1. In2GaNSb2 in P-4m2: PET-OMat-S (machine-learned potential) lowest optical phonon at the zone centre (negative if imaginary) 28.30 cm⁻¹